Simulation summary

An O atom (bonded to 1 In, 1 Ga and 2 Zn; 2.56 Å from the defect) at an O vacancy holding one H (charge -1; as H on metal; the missing O was bonded to 3 In and 1 Ga; nearest metals Ga at 2.0 Å, Ga at 2.2 Å, In at 2.3 Å, In at 2.3 Å and In at 2.9 Å) in amorphous-phase InGaZnO4 was studied in r²SCAN (remark: such values missed their lab check; a learned potential made the glass; metals trap two of the electrons, and in HSE06 such forms are almost never as stable as charge +1; includes a lasting rearrangement of the glass), where its C_Q(¹⁷O) equals 3.00 MHz and its quadrupolar asymmetry equals 0.44.
The reaction O-H* + BuCCH → O-(BuCCH·H)* (BuCCH = 1-hexyne) on amorphous SiO2 surface with an OH density of 4.1 nm⁻² (1.45 nm² surface unit cell) was studied in r2SCAN+rVV10 (remark: not checked against measurements; one patch of a glass that a learned potential made; the slab has a lower form), where its energy change from isolated reactants to adsorbed products, surface annealed equals -1.70 eV.